## MgCd3Se3Te [Pmm2], -0.5% biaxial strain in the (001) plane
r²SCAN results
calculated band gap Eg: 0.0 eV

## monoclinic Fe4Pt3Ag2 [C2/m]
r²SCAN results
DOS near EF (about ±0.2 eV): 0.590 states/eV per atom
spin polarization P close to the Fermi level: -54.53 %
maximum local spin moment: 3.179 Bohr magnetons

## AgCdSeF [P4/nmm]
PET-MAD-S 1.6 (machine-learned potential) results
atomic volume: 18 A^3/atom

## CoNiW2P4 [P-3m1]
AM05 results
DOS near EF (about ±0.2 eV): 0.330 states/eV per atom

## CO2 [P42/mnm], at 8 GPa
r2SCAN+D3(BJ) results
median of the optical transition energies: 10.10 eV

## orthorhombic CsBaI3 [Cmcm]
MACE-MPA-0 (machine-learned potential) results
softest optical mode frequency at q = 0 (negative if unstable): 20.54 cm^-1

## rhombohedral ordered Mg2PCl0.5I0.5 [R-3m]
HSE06 results
calculated Eg (direct): 2.442 eV

## Mg2SnS4 [I-42m]
PBEsol results
softest optical mode frequency at q = 0 (negative if unstable): 99.13 cm^-1
direction-averaged optical dielectric constant: 4.766
directionally averaged long-wavelength refractive index: 2.183
optical birefringence (extraordinary minus ordinary): 0.055